Crystal, System, Functional, Remark, Result
amorphous HfO2 with 6.7 OH/nm², "reaction Mo(cht)(CO)3 → Mo(cht)(CO)2* + CO (Mo(cht)(CO)3 = tricarbonyl(cycloheptatriene)molybdenum), 1.19 nm² cell, gas at 10 Pa", transition-state theory on ωB97M-V//r2SCAN+rVV10, not checked against measurements; one patch of a glass that a learned potential made, Arrhenius activation energy for desorption of the gaseous product at 250 °C 0.16 eV; base-10 logarithm of the product desorption rate constant in s⁻¹ at 250 °C 12.3
wurtzite-type CoO(0001) surface with a bridging OH coverage of 5.7 nm⁻² (model of the native oxide of Co), "reaction C3H9OSi* + H* → C3H10OSi at a full inhibitor layer of (dimethylamino)trimethylsilane (bound by SiMe3(NMe2) + H* → SiC3H9* + C2H7N; 2.8 per nm²), 1.40 nm² cell", transition-state theory on optB88-vdW//r2SCAN+rVV10, r2SCAN+rVV10 missed its lab check on layers' densities and losses; this method nearly closes the oxide's gap, Arrhenius activation energy for desorption of the gaseous product at 250 °C 1.06 eV; base-10 logarithm of the product desorption rate constant in s⁻¹ at 250 °C 7.5
pristine Cu(111), "reaction [C6H6N]* + Hf(MeCp)2Me2 → Me* + [C6H6N]Hf(MeCp)2Me (Hf(MeCp)2Me2 = dimethylbis(methylcyclopentadienyl)hafnium) at a full inhibitor layer of aniline (bound by aniline → C6H6N* + ½ H2; 5.4 per nm²), 1.48 nm² cell, gas at 10 Pa", transition-state theory on optB88-vdW//r2SCAN+rVV10, "not checked against measurements; a surface atom is drawn up, over an unknown barrier; the separated products may be too high; with estimated vibrations", Arrhenius activation energy for desorption of the gaseous product at 250 °C 1.39 eV; base-10 logarithm of the product desorption rate constant in s⁻¹ at 250 °C 5.6
"NH2/H-terminated Si(100)-(2×1) (one of each per dimer, all NH2 on the same side of the dimer row)", "reaction N-H* + MoOCl4 → N-MoOCl3* + HCl, 1.18 nm² cell, gas at 10 Pa", transition-state theory on r2SCAN+rVV10, not checked against measurements; the adsorbed by-product has given its proton to another atom, Arrhenius activation energy for desorption of the gaseous product at 250 °C 1.07 eV; log10(ν_des / s⁻¹) of the gaseous product at 250 °C 17.0; base-10 logarithm of the product desorption rate constant in s⁻¹ at 250 °C 6.6